At the r2SCAN+U level, bismuth cobaltite (space group Pnma, orthorhombic) shows a compression modulus of 164 GPa.

According to r2SCAN, a neutral O vacancy in CaNb3O6 (space group Immm) has a change in net magnetic moment per vacancy of 0.00 μB.

According to r2SCAN, CrCoB₃ (space group Cmcm, orthorhombic) has a cell volume per atom of 8 Å³ per atom.

At the band alignment in G0W0 (on r2SCAN's bands) level, the (0001) surface of ilmenite NaBiO3 (space group R-3) shows an ionization energy (G0W0) of 7.08 eV, a G0W0 electron affinity of 4.04 eV, an Ev(InP) − Ev (G0W0, lowest-energy facet) of 1.09 eV, a G0W0 barrier min(Φe, Φh) for injection from InP of 0.50 eV and a ΔEc relative to InP (G0W0, most stable surface) of 0.50 eV.